Calculated properties

Crystal; Space group; Theory; Mean distance from Nb to its 4 nearest neighbours [Å]
LaScNb2O8; C2; LDA; 1.891